DFT results

At the r2SCAN+rVV10 level, KPd2Br4Cl (space group Cc, monoclinic) shows a formation energy of -0.8 eV/atom.